Computed values

trigonal Cd₅ZnTe₆(10-10) surface (P31m, trigonal), slab thickness = 13.6 Å / HSEsol / CBM depth below vacuum: 3.71 eV
tetragonal Hf₃Mn₂Pd(101) surface (P4/mmm, tetragonal), slab thickness = 9.0 Å / GGA-PBEsol / net magnetization: 0.37 Bohr magnetons per atom
monoclinic Ag₂CdSiS₃Se (Cm, monoclinic) / TASK / computed widest band gap in the vicinity of the Fermi level: 2.111 eV / computed HOMO-LUMO gap: 2.111 eV
cubic Ba₄Pd₃ (I-43d, cubic), Ni atom occupying a Pd lattice site, 1 out of 12 / optPBE-vdW (remark: doubtful: it includes the strain energy of another functional's geometry) / ΔE_sub: 1.43 eV
monoclinic In₄Ga₃AlP₈ (Cm, monoclinic), neutral vacant P site (next to 1 Al and 3 In), pure-element reservoirs, 32-atom supercell / MACE-MPA-0 (machine-learned potential) / energy of formation: 1.93 eV
tetragonal RuAl₂ (I4/mmm, tetragonal), Bi atom occupying an Al lattice site, 1 out of 18 / r²SCAN (remark: doubtful: two programs disagree under PBEsol) / ΔE_sub: 3.94 eV
Tl₂Se₅, (010)-oriented slab, around 12 angstroms thick, outermost selenium swapped out for tellurium / HISS+SOC / computed band gap E_g: 0.82 eV
trigonal SrAg₂Te₂ (P-3m1, trigonal), neutral vacant Ag site, pure-element reservoirs, 45-atom supercell / PET-MAD-S 1.6 (machine-learned potential) / energy of formation: 0.17 eV
tetragonal Sr₂AuGa₄Ge₃ (P-4m2, tetragonal), neutral interstitial Sr, simulation box of 40 atoms / r²SCAN / N(E) within ~0.4 eV of E_F: 0.291 states/eV per atom
CsC2O2 (C2/m), neutral H interstitial, 40-atom cell / TASK / total spin magnetic moment of the cell: 1 μB / maximum local spin moment: 0.282 μB
La3Al2 (P4/mbm) / DFT-LDA / N(E) within ~0.4 eV of E_F: 1.391 states/eV per atom
Co5Ni3Ag2 (P3m1), Rh substituting for Co (site 5 of 5), 6.67% Rh / GGA-PBEsol / N(E) within ~0.4 eV of E_F: 1.053 states/eV per atom / near-E_F spin polarization: -59.42 % / total spin magnetic moment of the cell: 29.57 μB / maximum local spin moment: 1.742 μB
rhombohedral La₂AsTe(11-20) surface (R-3m, rhombohedral), slab thickness = 11.0 Å / PBEsol+SOC / WF: 2.90 eV
Hf3RhPd2Al3 (P-62m) / HSEsol / N(E) within ~0.2 eV of E_F: 0.420 states/eV per atom
Cu8TeSe3S4 (P1) / HSE (remark: doubtful: it includes the strain energy of another functional's geometry) / ΔH_f: -0.13 eV atom⁻¹
tetragonal VWCr₂ (P4/mmm, tetragonal), Bi atom occupying a W lattice site, 1 out of 8 / optB86b-vdW / N(E) within ~0.4 eV of E_F: 0.775 states/eV per atom